Simulation summary

crystal; space group; system; method; remark; result
tungsten carbide; P-6m2; O_i migration; PBEsol on rescaled r2SCAN geometries; "not checked against measurements; a lower path may have been missed"; "classical energy barrier to three-dimensional migration (no ZPE) 2.80 eV; activation energy for three-dimensional migration including r2SCAN zero-point energy 2.75 eV"
Cu(111) carrying one adatom; -; reaction Cu(acac)* + Hacac(g) → Cu(acac)2* + 0.5 H2(g) at the added Cu atom (originally bonded to 3 Cu), 1.37 nm² surface cell; r2SCAN+rVV10; "not checked against measurements; crowded by its periodic images"; reaction energy ΔE for taking up the ligand -0.67 eV
zinc-blende Si0.5Ge0.5; -; V_Ge–V_Si pair, an ordered alloy, charge -3, spin 1/2, about C1 symmetry, nucleus: Ge with 3 Si at 2.42 to 2.44 Å, with the most spin; HSE06 hybrid DFT; "sensitive to the k-mesh; the isotropic part lacks core polarization"; "smallest-magnitude principal value of the ⁷³Ge hyperfine tensor -204 MHz; intermediate-magnitude principal value of the ⁷³Ge hyperfine tensor -205 MHz; principal component of A(⁷³Ge) with the largest absolute value -242 MHz"
rutile titanium dioxide; P42/mnm; Ga_Ti center, charge 0, spin 1/2, about C1 symmetry, nucleus: Ti with 6 O at 1.84 to 2.14 Å, 2.14 Å from the atom with the most spin; r2SCAN on HSE06 geometries; -; "⁴⁷Ti QCC -13.8 MHz; Voronoi spin population of the atom -0.024 electrons"